DFT results

DFT (PBE) run on Mg1 O2 Zn1 [Cm] finished: shortest distance between zinc and a neighbouring atom = 2.000 Å
DFT (PBEsol) run on ZnGeN2 [P21/c] finished: shortest distance between zinc and a neighbouring atom = 1.978 Å
DFT (PBE) run on Mg1 Zn2 [C2/c] finished: shortest distance between zinc and a neighbouring atom = 2.791 Å